DFT results

crystal, space group, method, remark, ΔE_mix vs. P4/mmm BaSr2InO and P4/mmm CaSr2InO [meV atom⁻¹]
BaCaSr4In2O2, I4/mmm, hybrid DFT (HSE06), doubtful: the cell and its end members may not have kept one structure, 14.89